Calculations on Eu3RuO7 in Cmcm with r²SCAN yield an electrons per atom (filled shells, O 2p) of 4.8 and a band centre from the valence band top (filled shells, O 2p) of -2.64 eV.
With r2SCAN+rVV10, we obtain for Ni2NbS3 in P21/m an interband ε2 (0.5 eV) of 21, an interband ε2 (0.75 eV) of 10, an interband ε2 (1 eV) of 11, an interband ε2 (1.25 eV) of 8.0, an interband ε2 (1.5 eV) of 9.0 and an interband ε2 (2 eV) of 12.
Calculations on ZrHf2Mg in P4/mmm with r²SCAN yield a width of hyperbolic range of 0.00 eV and a mean interband ε2 from 800 to 2500 nm of 44.
With r2SCAN+rVV10, we obtain for C6H5F3N2OS in Pnma an electrons per atom (filled shells, N 2p) of 3.4, a band centre from the valence band top (filled shells, N 2p) of -6.52 eV, an electrons per atom (filled shells, S 3p) of 4.4, a band centre from the valence band top (filled shells, S 3p) of -1.14 eV, an electrons per atom (filled shells, F 2p) of 5.1 and a band centre from the valence band top (filled shells, F 2p) of -6.58 eV.